Computed values

crystal & space group & case & functional & remark & result \\
\hline
Cs$_2$PbZn$_2$S$_4$(010) & C2/m, No. 12 & 6.1 Å film & HSE06 & - & calculated smallest direct gap 2.618 eV \\
BaGe$_2$ & P4$_3$32, No. 212 & - & PET-OMAD-S (machine-learned potential) & - & formation energy -0.54 eV per atom \\
IrCuZnGa(100) & I$\bar{4}$m2, No. 119 & 5.7 Å film & PBEsol & - & calculated band gap 0.00 eV \\
CrB & - & (100) film, about 9 Å thick & PBEsol & - & work function 4.67 eV \\
BaLa$_2$SnO$_6$(001) & P2$_1$/c, No. 14 & 4.4 Å film & HSE06 & - & calculated band gap 3.00 eV \\
HfZr4NbN6 & P3m1 & C substituting for N (site 5 of 6), 1 in 18 & HSE06 & - & density of states within about 0.4 eV of the Fermi level 0.264 states/eV per atom \\
Ti$_3$AlC & Cmcm, No. 63 & V$_{\mathrm{Al}}^{0}$, 30-atom cell, from the pure elements & r²SCAN & - & formation energy 3.04 eV \\
Sn$_2$Si$_5$Ge$_7$ & P1, No. 1 & C$_{\mathrm{Ge}}$ (site 2 of 7), 1 in 14 & LDA & doubtful: it includes the strain energy of another functional's geometry & substitution energy 1.45 eV \\
Ta$_2$RuRhCo$_2$Al$_2$ & P$\bar{4}$m2, No. 115 & - & WC & - & density of states within about 0.4 eV of the Fermi level 0.694 states/eV per atom; spin polarisation near the Fermi level 16.31 %; largest spin moment on one atom 0.828 μB \\
Nb$_4$WAl & C2/m, No. 12 & - & r²SCAN-L & - & calculated band gap 0.00 eV \\
Hf$_2$SnSe$_4$Te$_2$ & P3m1, No. 156 & Ta$_{\mathrm{Hf}}$ (next to 6 Se), 1 in 8 & r²SCAN+D3(BJ) & - & density of states within about 0.4 eV of the Fermi level 0.257 states/eV per atom \\
V$_3$WCr & C2/m, No. 12 & - & PET-OMat-S (machine-learned potential) & - & bulk modulus 209 GPa \\
gupeiite (Fe$_3$Si) & - & Zn$_{\mathrm{Fe}}$ (next to 4 Fe and 4 Si), 1 in 24 & PBEsol & - & density of states within about 0.4 eV of the Fermi level 0.867 states/eV per atom; spin polarisation near the Fermi level 17.65 %; net spin moment of the cell 35.26 μB; largest spin moment on one atom 2.508 μB \\
Ra$_2$MgF$_6$(100) & I4/mmm, No. 139 & 8.2 Å film & HSE12 & doubtful: it includes the strain energy of another functional's geometry & surface energy 0.44 J/m² \\
Cd3SSeTe & Imm2 & - & HSE06@PBE & - & calculated band gap 1.22 eV \\
Al$_2$Ge$_2$O$_7$ & P2$_1$/m, No. 11 & Al$_{\mathrm{Ge}}^{0}$ (site 1 of 2), 44-atom cell & DD-r²SCANH & - & calculated gap between filled and empty levels 4.205 eV; net spin moment of the cell 1 μB; largest spin moment on one atom 0.471 μB \\